## W at the coincidence interface of Ru(0001) with Ti-terminated TiN(111), one solute atom per 1.01 nm², matched at 16:13 surface cells, rotated by 13.9°, TiN strained by 0.3% and 0.3%
RPBE results
remark: not checked against measurements; an idealized interface, with no sites tried inside the TiN
minimum segregation energy over all sites, relative to a substitutional site in bulk Ru (negative if bound): -0.09 eV

## P at the hcp Ru Σ7 (213̄0)[0001] symmetric tilt GB, substitutional at a Ru site 0.6 Å from the GB plane, one solute per 0.61 nm²
r2SCAN meta-GGA results
remark: this method missed its lab check
energy change on moving the solute from a substitutional site in bulk Ru to the segregation site: -2.17 eV